| Compound | Space group | Functional | Calculated band-gap energy [eV] |
|---|---|---|---|
| K2NaVS4 | Pmn21 | HSE | 2.41 |
| OsSbSe | P2<sub>1</sub>/c | HSE | 1.79 |